Simulation summary

RPA+rSE@PBEsol//r2SCAN+rVV10 run on SiCl₄ on Si(110) terminated by one H atom per surface Si atom, molecular adsorption, coverage 0.80 nm⁻² (remark: not checked against measurements) finished: energy of adsorption, negative when adsorption is favorable = -0.29 eV
r2SCAN+rVV10 run on atomic Cl adsorbed on α-cristobalite SiO2(101) with 4.9 Cl per nm², 0.61 adsorbates per nm² (remark: not checked against measurements) finished: energy of adsorption, negative when adsorption is favorable = -0.39 eV, binding energy relative to ½ Cl₂ (negative = more stable than ½ Cl₂) = 0.92 eV